crystal  symmetry  case  functional  remark  result  experiment
Ca3ZnO4  Pm-3m  -  DFT (PBEsol)  -  bulk modulus 125 GPa  -
TiTaNb  P3m1  -  PBEsol+SOC  doubtful: it includes the strain energy of another functional's geometry  formation energy per atom 0.01 eV/atom  -
monoclinic Sc4Se4TeS  C2/m, #12  -  SevenNet-0 (machine-learned potential)  -  formation energy per atom -1.64 eV/atom  -
1T-HfS2  -  at 4 GPa  HSE06+D3  -  lattice parameter along the a axis 3.558 Å; length of lattice vector c 5.578 Å; ρ 6.589 g/cm³; average nearest-neighbor distance 2.510 Å; minimum distance from S to its nearest neighbors 2.510 Å; distance from S to its farthest first-shell neighbor 2.510 Å  HfS2 (CdI2 type, P-3m1) at ambient pressure: a = 3.635 Å; HfS2 (hexagonal, P-3m1) at ambient pressure: density 6.03 g/cm³ (theoretical density)
trigonal ZrTiSe2Te2  P3m1, #156  +0.5% [11-20] uniaxial strain  HSE06+D3(BJ)  -  volume 24.3 Å³/atom  -
2H-NbS2  P63/mmc  +2.4% biaxial strain in the (0001) plane, other dimensions held  r2SCAN+D3(BJ)  -  minimum optical phonon frequency ω_min at the Γ point (imaginary modes negative) 31.27 cm^-1  -
monoclinic Cu3AgIn  Cm, #8  at 20 GPa  r2SCAN meta-GGA  -  volume 12.9 Å³/atom  -
NbCo2Ni  P4/mmm  -  r2SCAN meta-GGA  -  density of states within about 0.2 eV of the Fermi energy 0.316 states/eV per atom; average Fermi velocity 3.685 10⁵ m/s; spin polarization P close to the Fermi level -77.70 %; largest local magnetic moment (spin contribution) 0.652 μ_B  -
monoclinic BiTeBr  P2_1/m, #11  -  vdW-DF3-opt2  -  volume 35.6 Å³/atom  -
MgZr3As  Pm-3m  -  HSE06 hybrid DFT  -  minimum optical phonon frequency ω_min at the Γ point (imaginary modes negative) -69.88 cm^-1  -
Ag2CuAl9  P-3m1  -  DFT-LDA  doubtful  density of states within about 0.4 eV of the Fermi energy 0.315 states/eV per atom  -
tetragonal TiVW  P4/nmm, #129  -  DFT (PBEsol)  -  lattice parameter along the a axis 3.087 Å; length of lattice vector c 9.402 Å; ρ 10.48 g/cm³; average nearest-neighbor distance 2.640 Å  -